Computed values

With GGA-PBEsol, we obtain for the band of the symmetric C-H stretch of CH3 bonded to Si (2 modes per cell) at the reacting site after the step O-H* + SiMe3Cl → O-SiMe2Cl* + CH4 on α-cristobalite SiO2(101) with 4.9 single silanols per nm² (1.6 nm² cell) (remark: such values missed their lab check in r2SCAN+rVV10; the product may have lower forms) a harmonic wavenumber (intensity-weighted mean) of 2950 cm-1.
Calculations on the Sb–N complex (Sb_{Si}–N_{i}) in Si (charge +1, Cs symmetry, local vibrational mode: the 2nd highest of 2) with RPBE at r2SCAN's lattice yield a harmonic wavenumber (64-site cell, one k-point) of 760 cm-1.